DFT results

With r²SCAN+rVV10, we obtain for V- and N-doped o-ZrO2 (Pca2₁), V on 6.25% of cation sites and N on 3.12% of anion sites (zero stress, single Zr30V2O62N2 SQS, homogeneous polarization switching via the tetragonal phase) a mean anion shift relative to the cation sublattice of 0.526 Å and an effective charge per anion over the polarization reversal path of -1.96 e. Calculations on the band of the O-H stretch of OH bonded to Hf and Si (2 modes per cell) at the reacting site after the step O-H* + HfCl4 → O-HfCl3* + HCl on Si(111)–OH at 100% coverage of the Si atop sites (lateral cell size 1.2 nm²) with rev-vdW-DF2 (remark: an idealized termination; the product may have lower forms) yield an average length of the bonds undergoing the stretching vibration of 0.981 Å. With hybrid DFT (HSE06), we obtain for a C interstitial neighboring Si-site P in 4H-SiC (energetically preferred configuration in each charge state) (remark: the spin is unsure; not checked against measurements) an ε(+1/0) − E_VBM at ΔV/V = -1.5% (hydrostatic) of 1.465 eV, an ε(+1/0) − E_VBM at ΔV/V = +1.5% (hydrostatic) of 1.502 eV, a CTL (+1/0) referenced to the valence band edge, +2% in-plane biaxial strain on (001) of 1.163 eV, a Fermi level above EV at which the stable charge state changes between +1 and 0, for the lowest-energy defect orientation at -1% strain under uniaxial stress along [100] of 1.381 eV and a Fermi level above EV at which the stable charge state changes between +1 and 0, for the lowest-energy defect orientation at +1% strain under uniaxial stress along [100] of 1.358 eV. With r²SCAN+rVV10, we obtain for the band of the O-H stretch of weakly hydrogen-bonded OH bonded to Si (the lower in wavenumber of 2 such; 2 modes per cell) at the reacting site before the step O-H* + SiMe2(NMe2)2 → O-SiMe2(NMe2)* + HNMe2 on α-cristobalite SiO2(101) surface with 4.9 single silanol groups per nm² (lateral cell size 1.6 nm²) (remark: such values missed their lab check in r2SCAN+rVV10; rough for a hydrogen-bonded group) a Morse-corrected vibrational frequency of 3499 cm-1. Calculations on HfS2 (P-3m1) with P on 5.56% of the S sites (1.7×10²¹ cm⁻³) (ordered uncharged dopants in a bulk layered crystal, r2SCAN+rVV10-optimized lattice of the undoped material, spin-orbit effects ignored) with TASK on r²SCAN+rVV10 geometries (remark: the same calculation in HSE06 missed its lab check) yield a rigid-band optical mass of the undoped host at the same hole density of 0.954 m_e and an unscreened plasma frequency ħω_p (rigid-band model of the undoped host, same hole density) of 1.55 eV. Calculations on the breaking of the Zr-O bond in a cluster model of ZrO2, Zr(OH)2F-OZr(OH)3, on reaction with HF in the aqueous phase (microsolvated by 3 extra waters, 1 mol/L etchant, metal binds the entering ligand first) with ωB97M-V/C-PCM//B3LYP-D4 (remark: this method missed its lab check; includes the metal's uptake of water; the metal may hold too few waters; forms with a further bridge, which can be much lower, were left out) yield a relative Gibbs energy of TS1 (Zr-F formation, 25 °C, separated reactants taken as zero) of -96.1 kJ/mol, a relative free energy ΔG of IM1 at 25 °C (bond still intact, new ligand other than water at the metal centre, separated reactants taken as zero) of -181.2 kJ/mol, a ΔG‡ of TS2 (2 H transfers) measured from the separated reactants at 25 °C of -117.0 kJ/mol, a relative Gibbs energy ΔG of INT2 (bond uncleaved, incoming non-water group bound to the metal, 25 °C, separated reactants as zero) of -183.3 kJ/mol and a free energy at 25 °C of the third activated complex (cleavage of the Zr-O bond) with the separated reactants taken as zero of -122.9 kJ/mol. Calculations on Cd on Ga's site next to a vacancy of Ga in wurtzite GaN in P63mc (net spin 2 μB at charge -2 and 1 μB at charge -3) with DFT (r2SCAN) (remark: the pair isn't bound at some charges; such values missed their lab check) yield a lattice relaxation energy in charge state -2, starting from the relaxed structure of charge state -3 of 0.34 eV, a Huang–Rhys factor in charge state -2, starting from the geometry of charge state -3 of 7.7, an effective harmonic phonon energy of the q = -2 potential energy curve in the -2/-3 configuration coordinate diagram of 32 meV, a lattice relaxation energy in charge state -3, starting from the relaxed structure of charge state -2 of 0.47 eV, a Huang–Rhys factor in charge state -3, starting from the geometry of charge state -2 of 10 and an effective harmonic phonon energy of the q = -3 potential energy curve in the -2/-3 configuration coordinate diagram of 38 meV. Calculations on NiAl (CsCl prototype) with Al replaced by Co at the Σ5 [001](210) STGB (number of solute atoms per unit GB area = 5.45 nm⁻²) with r²SCAN + Landauer transport (remark: this method missed its lab check on pure metals' clean boundaries; what a magnetic solute adds depends strongly on the functional; may not be converged) yield an added area-specific resistance vs. the undoped boundary of 0.402 fΩ m², a Sharvin-corrected specific resistance of 1.22 fΩ m², a mean electron reflection probability of 55.4 % and a Landauer conductance per unit cross-sectional area of 0.4539 ×10¹⁵ S/m². With DFT (r2SCAN), we obtain for an O atom (bonded to 1 In and 2 Ga at 1.83 to 2.09 Å) (the higher in coupling of 2 such) in indium gallium oxide (amorphous, 1 In per 2 Ga) (non-defective cell, melt-quench realization 5) (remark: such values missed their lab check; a learned potential made the glass) a ¹⁷O quadrupole coupling constant (C_Q) of 5.33 MHz and an EFG asymmetry parameter η of 0.51. With r²SCAN ΔSCF on r²SCAN+rVV10 geometries, we obtain for an F atom (bonded to C, and to Ti of the surface; one of 2 alike) of intact adsorbed CF2 on bare, unpassivated (001) surface of the C54 polymorph of TiSi2 (at a coverage of 0.64/nm²) (remark: not checked against measurements; the thin slab distorts; the surface is metastable, as it has a lower form; at best metastable, as a reacted form is lower) a F 1s binding energy shift relative to F bonded to C in gas-phase CF2 (work function of the adsorbate-free surface added) of -5.56 eV, a F 1s BE shift, initial-state part (adsorbate-free surface WF added, reference: F bonded to C in gas-phase CF2) of -1.42 eV and a F 1s BE shift due to final-state effects, referenced to F bound to C in CF2 vapor (WF of the adsorbate-free surface added to the BE) of -4.14 eV. Calculations on the C vacancy (V_C) near the SiO2/4H-SiC(1-100) interface (distance to interface 1: 5.6 Å, within 4H-SiC, site coordination: 4 Si) with hybrid DFT (HSE06) (remark: one site in one model; shallow levels aren't counted) yield an equilibrium defect charge with EF aligned to the bottom of the conduction band of 4H-SiC of -2 e. With RPBE on r²SCAN geometries, we obtain for amorphous W39Si23N38 with one W atom replaced by V (averaged over the different sites) (remark: not checked against measurements; a learned potential made the glass) a substitution energy relative to bulk V and bulk W of -1.12 eV. Calculations on LiTaO3 in R3c (LiNbO3-type structure, in biaxial tension in (0001), equal strains in the plane, free along its normal) with DFT (r2SCAN) (remark: the structure may change to another form before the highest stress; past the first instability in r2SCAN) yield an out-of-plane strain at 14.5% biaxial strain of -4.0 %, an out-of-plane strain at 15% biaxial strain of -4.3 %, an out-of-plane strain at 16% biaxial strain of -4.6 %, an out-of-plane strain at 18% biaxial strain of -5.8 %, an out-of-plane strain at 20% biaxial strain of -6.6 % and an out-of-plane strain at 22% biaxial strain of -7.1 %. With hybrid DFT (HSE06), we obtain for Si on C's site near the interface of Al2O3 on 4H-SiC(0001) (0.5 Å into the 4H-SiC from interface 2, the C face, (000-1), of 4H-SiC against Al2O3, at a site bonded to 1 O + 3 Si) (remark: one site in one model; a metastable level; involves a charge that breaks a bond of the interface's own; not converged with the cell's size; this method missed its lab check) a vertical transition level for charge -1 to -2 above the VBM of 4H-SiC of 1.82 eV, a structural relaxation energy after vertical charging, q = -1 to q = -2 of 0.57 eV, a vertical transition level for charge -2 to -1 above the VBM of 4H-SiC of 0.75 eV, a structural relaxation energy after vertical charging, q = -2 to q = -1 of 0.51 eV and a total mass-weighted displacement, -1/-2 of 1.2 amu^½ Å. Calculations on an O atom (bonded to 3 Ga; 3.85 Å from the defect) at interstitial H (charge -1; as a hydroxyl; nearest metals Ga at 2.4 Å, Zn at 2.6 Å, Zn at 2.7 Å, Zn at 2.8 Å and Zn at 2.8 Å) in amorphous Ga-Zn oxide (Ga:Zn = 1:5) with DFT (r2SCAN) (remark: not checked against measurements; a learned potential made the glass; metals trap two of the electrons, and in HSE06 such forms are almost never as stable as charge +1; includes a lasting rearrangement of the glass; without the cell's charged background, about 0.2 eV higher per unit of positive charge; with the core hole its sign may differ) yield an initial-state O 1s core-level binding energy shift relative to the O average in the defect-free film of 0.37 eV and an initial-state O 1s core-level shift (CLS) from the same atom's binding energy in the pristine structure of 0.04 eV. Calculations on a C atom (in C2H6Ga; bonded to 3 H and Ga; one of 2 alike) of the adsorbed product of the step O-H* + GaMe3 → O-GaMe2* + CH4 on hydroxylated (-111) facet of m-ZrO2 bearing 2.3 terminal and 2.3 bridging OH groups plus 2.3 adsorbed H2O per nm² (at a coverage of 0.75/nm²) with r²SCAN on r²SCAN+rVV10 geometries (remark: the product may have lower forms) yield a Q_Bader of C (ground state) of -0.35 e, a Bader charge on C in the core-hole state, including the charge of the hole of -1.20 e, a screening electrons gained by the adsorbate with the core hole (Bader count, which overstates charge transfer) of 0.12 and a spread of the C 1s initial-state shifts across like atoms (highest minus lowest) of 0.23 eV. Calculations on nonpolar orthorhombic Pbcn HfO2 co-doped with 12.5 cat.% Y and 6.25 cat.% Ti and charge-compensated by vacancies on 3.12% of the oxygen sites (cell and ions relaxed to zero stress, single Hf26Y4Ti2O62 SQS cell) with r²SCAN+rVV10 (remark: not checked against measurements; the polar phase is strongly distorted) yield an energy above the polar orthorhombic phase (Pca2_1) of 117.1 meV per formula unit. With optB88-vdW//rev-vdW-DF2, we obtain for the reaction Sc(N(CH3)2)3* → Sc(CH3NCH2)(N(CH3)2)2* + H* on Sc/Si-terminated ScSi(010) (axes c < a < b) (remark: this method puts whole depositions too far uphill) an energy of reaction with all species adsorbed separately of -0.59 eV. With DFT (r2SCAN), we obtain for a Ga atom (bonded to 4 O; 1.60 Å from the defect) at an O vacancy (charge +2; the missing O was bonded to 2 Ga and 1 Zn; nearest metals Ga at 1.6 Å, Ga at 2.0 Å, Zn at 2.4 Å, Ga at 3.3 Å and Zn at 3.3 Å) in In-Ga-Zn oxide (amorphous, 1:3:6 metal atomic ratio) (remark: such values missed their lab check; a learned potential made the glass; includes a lasting rearrangement of the glass; the sign means little, as η is near 1) a C_Q(⁷¹Ga) of -13.9 MHz and an EFG asymmetry parameter η of 0.99. With rev-vdW-DF2//r²SCAN+rVV10, we obtain for the ligand transfer F* + Zn(C2H5)2 → C2H5* + ZnF(C2H5), which hands C2H5 to a top Al atom (originally bonded to 4 F and 2 O) on AlOF (amorphous) (lateral cell area of 1.39 nm²) (remark: not checked against measurements; one site of one small amorphous model; the ligand ends on another atom; the starting site has a lower form) a reaction energy from the most strongly bound state found to the separated products of 2.19 eV. With PBEsol on r²SCAN geometries, we obtain for an additional vanadium atom in the amorphous TaC matrix (initial guess: largest voids, structure relaxed, mean across sites) (remark: the same calculation in r2SCAN missed its lab check; a learned potential made the glass; the glass settled further at some sites; single hops understate the barrier to diffusion) a minimum migration energy for one hop of 1.76 eV. Calculations on the ligand transfer F* + AlCl2(CH3) → Cl* + AlFCl(CH3), which hands Cl to a top Al atom (originally bonded to 2 O and 2 F) on fluorinated alpha-Al2O3(0001), 10.2 F/nm² (lateral cell area of 1.37 nm²) with transition-state theory on r²SCAN+rVV10 (remark: this method missed its lab check on barriers; a higher saddle may lie on the way; a lower path may exist; the products lie above the transition state; the starting site has a lower form) yield a log10(k/s⁻¹) from the adsorbed state at 150 °C of 4.9, a log10(k/s⁻¹) from the adsorbed state at 250 °C of 6.4 and a log10(k/s⁻¹) from the adsorbed state at 350 °C of 7.4. Calculations on the reaction Zr-O + NH3 → Zr-NH2 + H-O of one molecule with one Zr-O bond in ZrSiO4 in the amorphous state (one typical bond, r = 1.99 Å, θ(Zr–O–Zr) = 107°/119° to it, nearest neighbors of attacked Zr: 6 O, of leaving O: 3 Zr) with PBE0-D3(BJ) on r²SCAN+rVV10 geometries (remark: barely checked against measurements; a learned potential made the glass; other bonds change too; probably about 0.2 eV too low, to judge by coupled cluster on molecules; the search is unsure in glasses with a metal; the attacked bond doesn't fully break) yield a saddle-point energy (isolated molecule + pristine glass taken as zero) of 1.86 eV and a reaction barrier measured from the molecule's most stable state beside the bond of 1.72 eV. With DFT (PBEsol), we obtain for a single V adatom on monolayer h-BN (remark: the same calculation in r2SCAN+rVV10 missed its lab check on metal adatoms) an adsorption energy relative to the free atom (negative = bound) of -0.864 eV. With optB88-vdW on rev-vdW-DF2 geometries, we obtain for an ordered monolayer of the carboxylic acid C12H24O2 (R-COOH → RCOO* + H*, R = undecyl, H* on a surface anion) on adsorbate-free rutile-type SnO2(110) (3.11 molecules per square nanometre, with 2 in the computational cell) (remark: not checked against measurements; sensitive to the slab's thickness) a ΔE_rxn per molecule (vs uncoated surface + gas, negative if favourable) of -3.57 eV. Calculations on a C atom (in C4F5; bonded to 2 C and F) of reacted hexafluorobutadiene (split into C4F5 (on Hf and O) and F (on Hf)) on fluorinated monoclinic HfO2(001), with 7.6 bridging F per nm² (coverage 0.95 per nm²) with r²SCAN ΔSCF on r²SCAN+rVV10 geometries (remark: its lab check passed, but had no case like this; one of several forms of this termination; the surface is metastable, as it has a lower form; other products may be lower) yield a C 1s BE (vs. E_vac of the adsorbate-free surface, one-point calibration to experiment) of 293.29 eV. Calculations on the H-transfer step from adsorbed CH3CHC to the Rh(100) surface, CH3CHC* → CH2CHC* + H* with harmonic transition-state theory on optB88-vdW//rev-vdW-DF2 (remark: the same calculation in rev-vdW-DF2 missed its lab check on barriers) yield a decadic logarithm of the forward rate coefficient in s⁻¹ at 200 °C of 7.3, a decadic logarithm of the forward rate coefficient in s⁻¹ at 300 °C of 8.2, a decadic logarithm of the forward rate coefficient in s⁻¹ at 400 °C of 8.8 and a log10 of the reverse reaction rate per site in s⁻¹ at unit coverages and 300 °C of 7.3. Calculations on H in an interstitial position neighboring H in an interstitial position in romarchite (SnO) (charge +2, C1 symmetry, local vibrational mode: the 5th highest of 6, a bend or wag of H across its bond to O) with DFT (r2SCAN) (remark: the structure may be metastable in r2SCAN) yield a harm. freq. of 834 cm-1, a wavenumber ν̃ in the harmonic approximation for ²H on both H sites of the defect of 616 cm-1 and a harmonic LVM frequency with one ¹⁶O located 0.99 Å from the defect H replaced by ¹⁸O of 831 cm-1. With one-shot HSE06 on r²SCAN+rVV10 orbitals and geometries, we obtain for an m-HfO2 (-111) slab in vacuum (P21/c, 6 cation layers) (with 2 H2O taken up on each face, doped with 1 Al for Hf and 1 interstitial H per 44 Å² cell, dopants in the second cation layer) (remark: not checked against measurements) a dissolution energy of aluminium from α-alumina and H2O, with monoclinic HfO2 as by-product of 1.125 eV per Al. Calculations on N in an interstitial position in bixbyite In2O3 (total spin moment of 1 μB in the +4 charge state and 0 μB in the +3 charge state, with a metastable structure in the +3 charge state) with DD-r²SCAN (remark: the same atoms are lower as another defect; the carrier changes its orbital on the way; the host also self-traps holes; such barriers missed their lab check, and real ones can be far lower) yield a hole capture barrier from Marcus theory (initial charge state +3) of 0.12 eV. Calculations on TiAl in No. 123 (L1_0 structure under [001] compression, free to relax in all other stress components) with DFT (r2SCAN) yield a relative volume change at 0.8% compressive strain of -0.3 %, a relative volume change at 2% compressive strain of -0.7 %, a relative volume change at 4% compressive strain of -1.3 %, a relative volume change at 6% compressive strain of -1.8 %, a relative volume change at 8% compressive strain of -2.2 % and a relative volume change at 10% compressive strain of -2.6 %. With HSE06 on r²SCAN+rVV10 geometries, we obtain for wurtzite-structure AlN containing 16.7 at.% zinc and 16.7 at.% zirconium relative to total cations (uniform switching path through layered-hexagonal, (0001) film, ε_biax = 0%, one quasirandom Al32Zn8Zr8N48 cell) (remark: not checked against measurements) a barrier height for polarization switching of 311.1 meV per formula unit.